Simulation summary

1. clean surface of Al₂O₃ in the amorphous phase, surface Al atom (bonded to 3 O, and to Cl of the adsorbate; 0.1 Å below the adsorbate-free surface's top heavy atom) beside intact adsorbed TiCl4, adsorbed at a surface density of 0.90 × 10¹⁴ per cm²: HSE06 ΔSCF on r²SCAN+rVV10 geometries (remark: its lab check passed, but had no case like this; one small patch, and a learned potential made the glass; its calibration, in a metal, may not carry over; at best metastable, as a reacted form is lower) Al 2p3/2 core-level binding energy (CLBE, from the surface's pre-adsorption vacuum level, aligned to one measured peak) 80.04 eV